CaMnTi8(PO4)12 in R-3 by r²SCAN+U => distance to the convex hull 0.0 meV per atom, density ρ 2.99 g/cm3
monoclinic ilvaite CaFe3Si2O8(OH) by r²SCAN+U shifted to the HSE06 gap => refractive index for 589 nm light polarised parallel to the a-axis 1.26, refractive index nb at 589 nm 1.92, nc(589 nm) 1.93 [expt.: refractive index 1.867 (ilvaite, at 589 nm, monoclinic), refractive index 1.89 (ilvaite, at 589 nm, mean index)]